DFT results

| Compound | Space group | Theory | Surface energy γ [J/m²] |
|---|---|---|---|
| tetragonal LiMg$_{2}$InTe$_{4}$ (110) surface | #121 | r2SCAN+rVV10 | 0.5 |